At the r2SCAN level, ScInNb2O8 (P2) (1 + 1 superlattice) shows an effective mass of electrons of 1.10 m_0.

According to HISS, Y3Sc3Zn2N2 (R-3m) (2 + 2 superlattice) has a N(E) within ~0.4 eV of E<sub>F</sub> of 0.312 states/eV per atom.

At the MACE-MPA-0 (machine-learned potential) level, AgCuCdSnSe<sub>2</sub>S<sub>2</sub> (C2) (superlattice, 1/1 stacking) shows an atomic volume of 25.2 Å³/atom.

According to r2SCAN, K<sub>2</sub>BrCl (P4/nmm) (superlattice, 2/2 stacking) has a calculated band gap of 5.23 eV.

At the BEEF-vdW level, ZrVTe4 (P-3m1) (2 + 2 superlattice) shows a N(E) within ~0.4 eV of E<sub>F</sub> of 0.641 states/eV per atom, a spin polarization ratio near the Fermi energy of 52.97 % and a largest local magnetic moment (spin contribution) of 1.541 Bohr magnetons.

According to r2SCAN, Sn<sub>3</sub>Se (Pmm2) has an atomic volume of 28.0 Å³/atom.

According to HSE06, alpha-VIr (Cmmm) has a formation enthalpy of -0.73 eV/atom.

According to PET-OMAD-S (machine-learned potential), NaAgCu2Zr2S6 (Amm2) (1 + 1 superlattice) has a formation enthalpy of -1.06 eV/atom.